Simulation summary

* alpha-LiGaO2, substitutional nitrogen impurity at the oxygen site, site fraction 1/14: r2SCAN substitution energy E_sub 5.29 eV
* trigonal Pt2CuAl2 (P3m1), substitutional cobalt impurity at the platinum site (next to 5 Al, 3 Cu and 3 Pt), site fraction 1/12: PBEsol (remark: doubtful) substitution energy E_sub 1.19 eV
* YSc3B8 (P6/mmm), S substituting for B (site 1 of 2), 1 in 16: PBEsol (remark: doubtful) substitution energy E_sub 0.02 eV
* tetragonal NbSF2 (P4/mmm), substitutional tantalum impurity at the niobium site, site fraction 1/8: RPBE (remark: doubtful: it includes the strain energy of another functional's geometry) substitution energy E_sub 0.09 eV
* orthorhombic Pb2SSe (Pmmn), substitutional arsenic impurity at the selenium site, site fraction 1/8: PET-MAD-S 1.6 (machine-learned potential) substitution energy E_sub 1.38 eV
* tetragonal CsHF2, substitutional barium impurity at the cesium site, site fraction 1/8: PBEsol (remark: doubtful: it includes the strain energy of another functional's geometry) substitution energy E_sub 0.75 eV
* cubic LiMg3Ag4 (Im-3m), substitutional manganese impurity at the lithium site, site fraction 1/4: r2SCAN (remark: doubtful: it includes the strain energy of another functional's geometry) substitution energy E_sub 0.47 eV
* Al6P4AsSb (Cm), Se substituting for P (site 2 of 4), 1 in 12: r2SCAN (remark: doubtful: it includes the strain energy of another functional's geometry) substitution energy E_sub 0.86 eV